First-principles data

[MACE-MPA-0 (machine-learned potential)] MgCdCoAs₂O₈ (P1), -0.8% biaxial strain in the (001) plane: E_strained − E_unstrained = 0.762 meV/atom, half-trace of the in-plane stress tensor (compression negative) = -1.121 GPa
[PET-OMat-S (machine-learned potential)] PtNi₂Cu₃ (Amm2), +2.25% shear strain between [001] and [100]: E_strained − E_unstrained = 0.709 meV/atom, shear stress = 0.829 GPa
[GGA-PBEsol] Ag₁₂In₃Bi (Im-3m), -3.6% uniaxial strain along [001], other dimensions held: E_strained − E_unstrained = 9.192 meV/atom, uniaxial stress σ (positive in tension) = -4.462 GPa
[r²SCAN] Zn₂Si₂PSb₂As (C2), +1.5% biaxial strain in the (001) plane: E_strained − E_unstrained = 4.217 meV/atom, half-trace of the in-plane stress tensor (compression negative) = 1.907 GPa